Computed values

the barium zirconium arsenide Ba4ZrAs4 [P4_2/nmc, no. 137] was studied in r2SCAN+rVV10, where its minimum Zr–As interatomic distance equals 2.60 Å and its minimum Ba–As interatomic distance equals 3.31 Å.